Calculated properties

MnSbS2Br in C2/m, (010) surface, 7.6 Å film
functional: PBEsol
average nearest-neighbour interatomic distance: 2.465 Å
separation of the film's two opposite outermost atomic planes: 6.163 Å
minimum distance between any two atoms: 2.382 Å

γ-CuTi-type ZrAg, (1 0 0) facet, 3.4 Å thick film
functional: PBEsol
average nearest-neighbour interatomic distance: 2.807 Å
separation of the film's two opposite outermost atomic planes: 1.805 Å
minimum distance between any two atoms: 2.779 Å

cubic Ag2O in Pn-3m, (111) surface, 8.2 Å film
functional: PBEsol
average nearest-neighbour interatomic distance: 2.050 Å
separation of the film's two opposite outermost atomic planes: 6.748 Å
minimum distance between any two atoms: 2.022 Å

tungsten disilicide (WSi₂), thin (0001)-oriented layer, thickness ≈ 9 Å, V substituted for the outermost W
functional: PBEsol
average nearest-neighbour interatomic distance: 2.488 Å
height difference Δz between the highest and lowest atoms: 6.624 Å
nearest-neighbour distance from a substitution site to the rest of the slab: 2.412 Å

Sn4S5Se3 in Pm, sheet, 1 layer
functional: PBE+D3(BJ)
average nearest-neighbour interatomic distance: 2.614 Å
height difference Δz between the highest and lowest atoms: 3.315 Å
a: 3.728 Å
lattice constant b: 12.85 Å

Ca₃Hg₂, thin (100)-oriented layer, thickness ≈ 8 Å, Mg substituted for the outermost Hg
functional: PBEsol
average nearest-neighbour interatomic distance: 3.149 Å
height difference Δz between the highest and lowest atoms: 6.703 Å
nearest-neighbour distance from a substitution site to the rest of the slab: 3.144 Å

Hg2ZnSTe2 in Imm2, (010) surface, 8.8 Å film
functional: PBEsol
average nearest-neighbour interatomic distance: 2.562 Å
separation of the film's two opposite outermost atomic planes: 7.293 Å
minimum distance between any two atoms: 2.378 Å

TiSnO₄ in I-4m2, (1 0 0) facet, 7.6 Å thick film
functional: LDA
average nearest-neighbour interatomic distance: 1.903 Å
separation of the film's two opposite outermost atomic planes: 6.476 Å
minimum distance between any two atoms: 1.758 Å

ordered In₀.₅Ga₀.₅Se in C2/m, two-dimensional crystal, N = 4 layers
functional: PBE+D3(BJ)
average nearest-neighbour interatomic distance: 2.581 Å
height difference Δz between the highest and lowest atoms: 17.22 Å
avg. interlayer spacing: 4.621 Å

rock salt lead(II) selenide in Fm-3m, (1 1 0) facet, 13.2 Å thick film
functional: PBE
average nearest-neighbour interatomic distance: 2.906 Å
separation of the film's two opposite outermost atomic planes: 11.01 Å
minimum distance between any two atoms: 2.886 Å

HfCoSi, thin (110)-oriented layer, approximately 8 Å thick, indexed in the ordered unit cell, with Ni on the outermost Co sites
functional: PBE
average nearest-neighbour interatomic distance: 2.394 Å
height difference Δz between the highest and lowest atoms: 6.129 Å
nearest-neighbour distance from a substitution site to the rest of the slab: 2.383 Å

zirconium ruthenium phosphide (ZrRuP) in Pnma, (0 0 1) facet, 7.3 Å thick film
functional: PBEsol
average nearest-neighbour interatomic distance: 2.455 Å
separation of the film's two opposite outermost atomic planes: 6.035 Å
minimum distance between any two atoms: 2.328 Å

α-quartz silicon dioxide in P3₂21, (0001) facet, 9.1 Å thick film
functional: PBEsol
average nearest-neighbour interatomic distance: 1.603 Å
separation of the film's two opposite outermost atomic planes: 8.180 Å
minimum distance between any two atoms: 1.529 Å

TiGe₂O₆ in C2, (0 0 1) facet, 11.6 Å thick film
functional: PBEsol
average nearest-neighbour interatomic distance: 1.744 Å
separation of the film's two opposite outermost atomic planes: 9.323 Å
minimum distance between any two atoms: 1.720 Å

Li₂Ga, thin (010)-oriented layer, thickness ≈ 9 Å, Pd substituted for the outermost Li
functional: PBEsol
average nearest-neighbour interatomic distance: 2.532 Å
height difference Δz between the highest and lowest atoms: 7.574 Å
nearest-neighbour distance from a substitution site to the rest of the slab: 2.468 Å

Sc₂Ni₂Sn in P4/mbm, (1 0 0) facet, 3.5 Å thick film
functional: LDA
average nearest-neighbour interatomic distance: 2.443 Å
separation of the film's two opposite outermost atomic planes: 2.174 Å
minimum distance between any two atoms: 2.412 Å

nickel monoaluminide (NiAl) in R-3m, (11-20) facet, 5.4 Å thick film
functional: PBEsol
average nearest-neighbour interatomic distance: 2.405 Å
separation of the film's two opposite outermost atomic planes: 4.225 Å
minimum distance between any two atoms: 2.337 Å

marcasite-type ruthenium ditelluride in Pnnm, (0 1 0) facet, 6.4 Å thick film
functional: PBEsol
average nearest-neighbour interatomic distance: 2.557 Å
separation of the film's two opposite outermost atomic planes: 4.944 Å
minimum distance between any two atoms: 2.519 Å

PtPdSi₂ in Pmn2₁, (1 0 0) facet, 5.3 Å thick film
functional: PBE
average nearest-neighbour interatomic distance: 2.406 Å
separation of the film's two opposite outermost atomic planes: 3.374 Å
minimum distance between any two atoms: 2.389 Å

Ni₂SbTe₂ in P6₃/mmc, (11-20) facet, 5.8 Å thick film
functional: PBE
average nearest-neighbour interatomic distance: 2.512 Å
separation of the film's two opposite outermost atomic planes: 4.131 Å
minimum distance between any two atoms: 2.489 Å

Ag₂Na₂OTe in Cmm2, (1 0 0) facet, 12.2 Å thick film
functional: PBE
average nearest-neighbour interatomic distance: 2.226 Å
separation of the film's two opposite outermost atomic planes: 8.584 Å
minimum distance between any two atoms: 2.070 Å

beta-lithium aluminide, (1 1 0) facet, 11.2 Å thick film
functional: PBE
average nearest-neighbour interatomic distance: 2.726 Å
separation of the film's two opposite outermost atomic planes: 9.367 Å
minimum distance between any two atoms: 2.666 Å

NiCuAl3 in P3m1, (11-20) surface, 6.1 Å film
functional: PBEsol
average nearest-neighbour interatomic distance: 2.411 Å
separation of the film's two opposite outermost atomic planes: 4.198 Å
minimum distance between any two atoms: 2.347 Å

ScBN₂ in C2/m, (1 0 0) facet, 10.1 Å thick film
functional: PBE
average nearest-neighbour interatomic distance: 1.647 Å
separation of the film's two opposite outermost atomic planes: 8.796 Å
minimum distance between any two atoms: 1.416 Å

bcc chromium metal, (1 1 1) facet, 6.5 Å thick film
functional: r2SCAN
average nearest-neighbour interatomic distance: 2.297 Å
separation of the film's two opposite outermost atomic planes: 5.255 Å
minimum distance between any two atoms: 2.212 Å

TiSiO4 in Cmmm, (100) surface, 9.4 Å film
functional: PBEsol
average nearest-neighbour interatomic distance: 1.785 Å
separation of the film's two opposite outermost atomic planes: 8.728 Å
minimum distance between any two atoms: 1.698 Å

TiTaC in P3m1, (11-20) facet, 7.6 Å thick film
functional: PBEsol
average nearest-neighbour interatomic distance: 2.067 Å
separation of the film's two opposite outermost atomic planes: 5.988 Å
minimum distance between any two atoms: 2.022 Å

CdPbSeTe in P3m1, (11-20) facet, 11.6 Å thick film
functional: PBEsol
average nearest-neighbour interatomic distance: 2.714 Å
separation of the film's two opposite outermost atomic planes: 9.611 Å
minimum distance between any two atoms: 2.574 Å

orthorhombic platinum silicide, (0 1 0) facet, 7.2 Å thick film
functional: PBEsol
average nearest-neighbour interatomic distance: 2.377 Å
separation of the film's two opposite outermost atomic planes: 5.380 Å
minimum distance between any two atoms: 2.350 Å

Ag2In3 in P-3m1, (0001) surface, 17.5 Å film
functional: r2SCAN
average nearest-neighbour interatomic distance: 2.853 Å
separation of the film's two opposite outermost atomic planes: 16.22 Å
minimum distance between any two atoms: 2.751 Å

ScYN₂ in P4/mmm, (1 1 0) facet, 4.7 Å thick film
functional: PBE
average nearest-neighbour interatomic distance: 2.195 Å
separation of the film's two opposite outermost atomic planes: 2.442 Å
minimum distance between any two atoms: 2.058 Å

La₂GaAl₂As in Imm2, (0 1 0) facet, 6.5 Å thick film
functional: PBEsol
average nearest-neighbour interatomic distance: 2.701 Å
separation of the film's two opposite outermost atomic planes: 4.700 Å
minimum distance between any two atoms: 2.400 Å